First-principles data

Calculations on Si(CH3)(OH)2–OSi(OH)3 + H2F3⁻(aq) (Si–O cleavage, low-k SiCOH cluster model) (plus 3 explicit H2O, etchant conc. 1 M, proceeding associatively) with ωB97M-V/SMD//B3LYP-D4 (remark: this method missed its lab check) yield an electronic energy of the reactant complex relative to the separated reactants of -78.3 kJ/mol, an electronic energy of the first transition state relative to the separated reactants (Si-F forms and 2 H transfers) of -16.2 kJ/mol, an electronic energy of the first intermediate relative to the separated reactants (adduct) of -34.8 kJ/mol, an electronic energy of the second transition state relative to the separated reactants (H transfer) of -44.9 kJ/mol, an electronic energy of the second intermediate relative to the separated reactants (adduct) of -44.8 kJ/mol and an electronic energy of the third transition state relative to the separated reactants (Si-O breaks) of -40.1 kJ/mol.

With ωB97M-V/SMD//B3LYP-D4, we obtain for the reaction of HF with H3O⁺ in water that breaks the Si-O bond of Si(CH2Cl)(CH3)2-OSiH3 (cluster model of a silylated oxide or low-k film) (reactants plus 3 explicit H2O, preformed etchant complex conc. 1 M, direct non-adduct route) (remark: this method missed its lab check) an electronic energy of the reactant complex relative to the separated reactants of -28.7 kJ/mol, an electronic energy of the transition state relative to the separated reactants (Si-F forms, Si-O breaks and 3 H transfers) of 20.4 kJ/mol and an electronic energy of the product complex relative to the separated reactants of -42.2 kJ/mol.

With ωB97M-V/SMD//B3LYP-D4, we obtain for hydrolytic B-O cleavage of B(OH)2-OSi(OH)3 (a cluster representing borosilicate glass) by aqueous acid (H3O⁺) (plus 6 explicit H2O, etchant conc. 1 M, proceeding associatively) (remark: this method missed its lab check; probably too high, as the hydronium must stay beside the bond) an electronic energy of the reactant complex relative to the separated reactants of -56.1 kJ/mol, an electronic energy of the first transition state relative to the separated reactants (B-O forms) of -21.4 kJ/mol, an electronic energy of the first intermediate relative to the separated reactants (adduct) of -38.1 kJ/mol, an electronic energy of the second transition state relative to the separated reactants (2 H transfers) of -17.6 kJ/mol, an electronic energy of the second intermediate relative to the separated reactants (adduct) of -19.1 kJ/mol and an electronic energy of the third transition state relative to the separated reactants (B-O breaks and H transfer) of -12.6 kJ/mol.

Calculations on H2SO5(aq) oxidation of the Si–C bond of the SiC or SiCO cluster model Si(OH)F2–CH2SiH3 (3 extra explicit H2O, preassociated etchant at 1 mol/L, multistep oxidation) with ωB97M-V/SMD//B3LYP-D4 (remark: this method missed its lab check) yield an electronic energy of the reactant complex relative to the separated reactants of -38.2 kJ/mol, an electronic energy of the first transition state relative to the separated reactants (Si-O forms and H transfer) of 7.3 kJ/mol, an electronic energy of the intermediate relative to the separated reactants (adduct) of 5.4 kJ/mol and an electronic energy of the product complex relative to the separated reactants of -363.5 kJ/mol.